compound, space group, system, functional, average bond length from Sc to its 8 closest atoms [angstrom]
orthorhombic HfScRu, Pmmm, 1:1 superlattice, r2SCAN meta-GGA, 2.979